Simulation summary

PBEsol gives NbCu2 (I4/mmm) a formation energy of 0.1 eV/atom.